(111) Ge$_{2}$Nb$_{3}$Te$_{5}$ surface (space group Pm$\bar{3}$m, No. 221)
functional: r2SCAN
E$_{vac}$ − E$_{F}$: 4.94 eV

InO$_{4}$Ru (space group P2$_{1}$/c, No. 14)
functional: r2SCAN
volume: 11.7 Å^3/atom

ordered ZnSn$_{0.5}$Ge$_{0.5}$N$_{2}$ (space group Pc, No. 7)
functional: r2SCAN+rVV10
net magnetization: 0.00 Bohr magnetons per atom

TlBiGe2O6 (space group P-1)
functional: r2SCAN
bulk modulus B$_{0}$: 36 GPa

LiNi2Si (space group Fm-3m)
functional: r2SCAN
bulk modulus B$_{0}$: 166 GPa

CrSiTe$_{3}$ (chromium silicon telluride) (space group R$\bar{3}$, No. 148)
functional: r2SCAN+rVV10
volume: 27.9 Å^3/atom

B$_{4}$SiTa$_{3}$W (space group Pmmn, No. 59), element: Si
functional: r2SCAN
surface energy γ of the lowest-energy face in its most stable termination: 1.82 J/m2
work function Φ for the most stable facet and termination: 4.68 eV

CaNi3O6 (space group P63/m)
functional: a learned potential, on slabs that it relaxed and DFT didn't
area-weighted surface energy of the Wulff shape (MLIP-relaxed slabs, no DFT relaxation): 1.17 J/m2
fractional contribution of the dominant facet family to the Wulff surface area, using MLFF-relaxed rather than DFT-relaxed slabs: 33 %
flatness of the equilibrium crystal shape from slabs relaxed with a machine-learning potential rather than DFT: 1
equilibrium crystal shape (ECS) elongation from MLFF-relaxed slabs without DFT relaxation: 1.06
equilibrium morphology sphericity (slabs optimised by ML potential, not by DFT): 0.96

N$_{2}$NaNb (space group R32, No. 155)
functional: r2SCAN
volume: 18.6 Å^3/atom

Ta6RhSe2 (space group I4/mmm), (001) surface
functional: rev-vdW-DF2
E$_{vac}$ − E$_{F}$: 4.02 eV

AlCuMgS$_{4}$Zn (space group I$\bar{4}$, No. 82)
functional: HSE06
theoretical band gap: 3.33 eV

Ni2Si (space group Pnma)
functional: r2SCAN, from the Fermi surface
average Drude plasma frequency: 4.38 eV
observed: plasma energy 2.4 eV (optical)